Calculated properties

| compound | space group | system | method | remark | formation enthalpy [eV] |
|---|---|---|---|---|---|
| SrCo2N2 | I4/mcm, tetragonal | neutral V_{Co} defect, 30-atom cell, from the pure elements | optB88-vdW | doubtful: it includes the strain energy of another functional's geometry | 1.13 |